Computed values

We ran DFT (r2SCAN) on enargite-type Cu3PS4 and found that its magnetization M is 0.00 μ_B/atom. When Ba3Ir2Ga (P-31m) is calculated with DFT (r2SCAN), the magnetization M is 0.00 μ_B/atom. When Ca2GaON (P4/nmm) is calculated with DFT (r2SCAN), the magnetization M is 0.00 μ_B/atom. When MgRu2Sb (Fm-3m) is calculated with DFT (r2SCAN), the magnetization M is 0.00 μ_B/atom.